{"compound": "GaInS₂", "system": "2D sheet", "method": "RPBE", "remark": "doubtful: it includes the strain energy of another functional's geometry", "energy of mixing from InS and GaS as such sheets [meV/atom]": 14.66}